## amorphous SiO2 with an OH coverage of 4.1 nm⁻², etch step (*O)2SiF(OH) + HF(g) + H2O(g) → (*O)SiF2(OH) + *OH + H2O(g) (HF breaking the Si-O back bond, with H2O as the proton's relay), at a site where one Si atom starts bonded to F at 1.59, O at 1.59, O at 1.61, O at 1.63 Å, 1.45 nm² cell
ωB97M-V//r2SCAN+rVV10 with a CCSD(T) cluster correction results
remark: r2SCAN+rVV10 missed its lab check on barriers; one patch of a glass that a learned potential made; one site of one small amorphous model; the reference surface relaxed to a lower form; the surface is metastable, as it has a lower form
E_a (relative to an intermediate): 0.30 eV
saddle-point energy relative to the separated reactants: -0.71 eV
E_TS − E_intermediate for the reverse step: 0.31 eV

## Si(100)-(2×1), with one H on each dimer atom, etch step H2O2(g) → H2O (near the surface, with no covalent bond to it) + O (on the site's own Si and its neighbour Si), with the surface's Si-Si (the named bond) parted (the first reaction of H2O2 near the Si-Si dimer bond of (*Si)2(*SiH)Si(OH)), 1.18 nm² cell
HSE06-D3(BJ)//r2SCAN+rVV10 results
remark: r2SCAN+rVV10 missed its lab check on barriers; another bond may react more easily
barrier height measured from the adsorbed state: 0.98 eV
saddle-point energy relative to the separated reactants: 0.61 eV
backward reaction barrier: 6.22 eV